First-principles data

compound  symmetry  case  functional  remark  result  measured
VWAs$_2$Cl$_2$  P$\bar{6}$m2  at 4 GPa  vdW-DF-cx  -  density of states within about 0.2 eV of the Fermi level 0.597 states/eV per atom  -
TiWO$_4$  I$\bar{4}$m2  +3% biaxial strain in the (001) plane, other dimensions held  rSCAN  -  density of states within about 0.2 eV of the Fermi level 0.431 states/eV per atom; energy relative to the unstrained cell 39.66 meV/atom; mean in-plane stress, positive in tension 18.48 GPa  -
Ni$_2$Si  I4/mmm  -  DFT (PBEsol)  -  density of states within about 0.2 eV of the Fermi level 0.412 states/eV per atom; mean Fermi velocity 6.457 10⁵ m/s  -
PtSnNbS$_6$  Cm  -0.8% biaxial strain in the (010) plane  PBE+D3(BJ)  -  density of states within about 0.2 eV of the Fermi level 0.405 states/eV per atom; energy relative to the unstrained cell 0.835 meV/atom; mean in-plane stress, positive in tension -0.700 GPa  -
AlFeLa$_2$O$_6$  P4/mmm  -  DFT-LDA  -  density of states within about 0.2 eV of the Fermi level 0.315 states/eV per atom; largest spin moment on one atom 1.029 μB  -
Ni$_2$Fe$_3$  P4/mmm  +2% biaxial strain in the (001) plane, other dimensions held  DFT (PBEsol)  -  density of states within about 0.2 eV of the Fermi level 0.696 states/eV per atom; spin polarisation near the Fermi level -33.10 %; largest spin moment on one atom 2.597 μB; mean in-plane stress, positive in tension 7.162 GPa  unstrained Fe0.6Ni0.4 (alloy, Fm-3m): ordered moment = 2.44 μB (polycrystal, for Fe, 298 K, disordered, neutron scattering)
NiMn$_2$S$_2$Se  P3m1  -1% biaxial strain in the (11-20) plane  DFT (PBEsol)  doubtful  density of states within about 0.2 eV of the Fermi level 0.551 states/eV per atom; spin polarisation near the Fermi level 23.50 %; largest spin moment on one atom 3.684 μB; energy relative to the unstrained cell 1.682 meV/atom; mean in-plane stress, positive in tension -1.593 GPa  -
InTi  P4/mmm  +1.5% uniaxial strain along [100]  DFT (PBE)  -  density of states within about 0.2 eV of the Fermi level 0.837 states/eV per atom; mean Fermi velocity 3.577 10⁵ m/s; energy relative to the unstrained cell 1.745 meV/atom; uniaxial stress, positive in tension 1.982 GPa  -
PtCo$_2$Fe$_3$  P$\bar{3}$m1  -  DFT (r2SCAN)  -  density of states within about 0.2 eV of the Fermi level 0.879 states/eV per atom; spin polarisation near the Fermi level -69.04 %; largest spin moment on one atom 3.130 μB  -
RuVSi  F$\bar{4}$3m  on the lattice of VNiSi  DFT (PBEsol)  -  density of states within about 0.2 eV of the Fermi level 1.280 states/eV per atom; mean Fermi velocity 2.689 10⁵ m/s; Drude plasma energy (mean over directions) 4.870 eV; resistivity times mean free path, ρλ (mean over directions) 6.721 10⁻¹⁶ Ω m²  -
Mo$_3$NbC$_2$N$_2$  Pmm2  -  DFT-LDA  -  density of states within about 0.2 eV of the Fermi level 0.218 states/eV per atom  -
Co4MgGe  P-6m2  -  WC  -  density of states within about 0.2 eV of the Fermi level 1.703 states/eV per atom; spin polarisation near the Fermi level -59.89 %; largest spin moment on one atom 1.377 μB  -
MoPF  P-6m2  -  PBE+U  -  density of states within about 0.2 eV of the Fermi level 1.048 states/eV per atom  -
NaCl-type BiLu  -  +1.6% uniaxial strain along [111]  PBEsol+D3(BJ)  -  density of states within about 0.2 eV of the Fermi level 0.154 states/eV per atom; mean Fermi velocity 7.985 10⁵ m/s; energy relative to the unstrained cell 1.444 meV/atom; uniaxial stress, positive in tension 1.052 GPa  -
W$_3$V  Cmmm  -  DFT (PBE)  -  density of states within about 0.2 eV of the Fermi level 0.484 states/eV per atom; mean Fermi velocity 5.818 10⁵ m/s  -
CdSnS2  P4mm  -  revTPSS  doubtful  density of states within about 0.2 eV of the Fermi level 0.112 states/eV per atom  -